Y₆InAs₂Te₃ (space group C2/m, no. 12)
functional: r2SCAN+rVV10
states at the Fermi level per eV per atom of its element (Te 5p): 0.071

Pb₂In₃PaTe₆ (space group C2/m, no. 12)
functional: r2SCAN shifted to the HSE06 gap+SOC
calculated onset above band gap: 0.42 eV
onset of direct absorption at 10 per μm: 1.48 eV
direct absorption at 589 nm: 29 per μm
efficiency of an ideal solar cell 0.5 μm thick by direct absorption: 19.6 %

C14H28N4O18S2V2 (space group P-1)
functional: r2SCAN+rVV10
field gradient Vzz (V): 1.62 ×10²¹ V/m²
field gradient's asymmetry (V): 0.71
quadrupole coupling size (V): 2.04 MHz
highest NQR line (V): 0.413 MHz
field gradient Vzz (S): 3.10 ×10²¹ V/m²
field gradient's asymmetry (S): 0.36

NaOsAsO₆ (space group C2, no. 5)
functional: r2SCAN
hole mass (along b): 5.0 m_e
hole mass (along c): 11 m_e

AgZr₂TeO₈ (space group C2/m, no. 12)
functional: r2SCAN
calculated least direct gap: 0.86 eV
calculated band gap with spin-orbit coupling: 0.70 eV

KTeS₃ (space group P-1, no. 2)
functional: r2SCAN+rVV10
mean electron mass: 0.49 m_e

Y₂MgIr₃Ge₄ (space group P-4m2, no. 115), Ir-193 Moessbauer spectrometry
functional: r2SCAN
mean isomer shift against Ir metal: 0.40 mm/s

Rb₃KF₆ (space group C2/m, no. 12)
functional: r2SCAN
energy of formation: -2.31 eV/atom

AlVWO₆ (space group P-31c, no. 163)
functional: r2SCAN+U
elastic constant (C11): 378 GPa
elastic constant (C12): 188 GPa
elastic constant (C13): 124 GPa
elastic constant (C33): 267 GPa
elastic constant (C44): 52.2 GPa
elastic constant (C15): -35.5 GPa

La₃Pd₃Pt (space group Imm2, no. 44)
functional: r2SCAN
remark: metallic, and in good metals electrons carry most of the heat
bulk over shear modulus: 4.32
longitudinal sound speed: 3.40 km/s
transverse sound speed: 1.43 km/s
mean sound speed: 1.62 km/s
Debye temperature: 166 K
minimum lattice thermal conductivity: 0.41 W/(m K)

LaAg₃Ti₄O₁₂ (space group Im-3, no. 204)
functional: r2SCAN
states at the Fermi level per eV per atom of its element (Ag 4d): 0.76
states at the Fermi level per eV per atom of its element (La 5d): 0.017
states at the Fermi level per eV per atom of its element (La 4f): 0.005
states at the Fermi level per eV per atom of its element (Ti 3d): 0.19
states at the Fermi level per eV per atom of its element (O 2p): 0.17

MoRh₄Pt₂ (space group P1, no. 1)
functional: r2SCAN
states at the Fermi level per eV per atom of its element (Mo 4d): 0.68
states at the Fermi level per eV per atom of its element (Rh 4d): 0.93
states at the Fermi level per eV per atom of its element (Pt 5d): 0.55

CaY₂Se₃ (space group P-3m1, no. 164)
functional: r2SCAN
plasma frequency: 3.10 eV
rms Fermi velocity: 5.19 ×10⁵ m/s
resistivity times mean free path: 30.2 ×10⁻¹⁶ Ω m²
lowest plasma frequency: 1.33 eV
highest plasma frequency: 3.68 eV
resistivity times mean free path along best axis: 21.9 ×10⁻¹⁶ Ω m²

BaPdInGe2 (space group I4mm)
functional: r2SCAN
states at the Fermi level: 0.34 per eV per atom

Na4SnO4 (space group P-1)
functional: r2SCAN
field gradient Vzz (Sn): -5.96 ×10²¹ V/m²
field gradient's asymmetry (Sn): 0.22

Y₄GaI₅ (space group C2/m, no. 12)
functional: r2SCAN+rVV10
absorption of a small sphere in water (400 to 700 nm): 14 μm²/μm³
absorption of a small sphere in water (700 to 1350 nm): 8.1 μm²/μm³

NiSeO₃ (space group Pnma, no. 62)
functional: r2SCAN+U
shear modulus: 65.4 GPa
Young's modulus: 165 GPa
Poisson ratio: 0.26
density: 5.59 g/cm³
hydrostatic bulk modulus: 114 GPa
universal anisotropy index: 0.19

Ba₂Te₂Se₅ (space group Imma, no. 74)
functional: r2SCAN+rVV10
plasma frequency: 3.88 eV
rms Fermi velocity: 9.76 ×10⁵ m/s
resistivity times mean free path: 34.1 ×10⁻¹⁶ Ω m²
lowest plasma frequency: 2.97 eV
highest plasma frequency: 4.98 eV
resistivity times mean free path along best axis: 23.2 ×10⁻¹⁶ Ω m²

Y₃Rh₂Ir (space group P4/mmm, no. 123)
functional: r2SCAN
width of hyperbolic range: 0.00 eV
mean interband ε2 from 800 to 2500 nm: 41

HfZrRhZn (space group P4mm, no. 99)
functional: r2SCAN
electrons per atom (filled shells, Zn 3d): 9.9
band centre from the Fermi level (filled shells, Zn 3d): -7.47 eV

NiPtP (space group P2₁/m, no. 11)
functional: r2SCAN
states at Fermi level with spin-orbit coupling: 0.34 per eV per atom
cohesive energy with spin-orbit coupling: 4.80 eV/atom

Sr₂NiGe₃ (space group Pmm2, no. 25)
functional: r2SCAN
resistivity times mean free path along worst axis: 34.8 ×10⁻¹⁶ Ω m²

TlAgSnF₆ (space group P312, no. 149)
functional: r2SCAN+SOC
r2SCAN gap with the coupling: 3.09 eV

PaZrBr₅ (space group P2₁/m, no. 11)
functional: r2SCAN+rVV10
plasma frequency: 0.26 eV
rms Fermi velocity: 0.97 ×10⁵ m/s
resistivity times mean free path: 819 ×10⁻¹⁶ Ω m²
lowest plasma frequency: 0.11 eV
highest plasma frequency: 0.40 eV
resistivity times mean free path along best axis: 350 ×10⁻¹⁶ Ω m²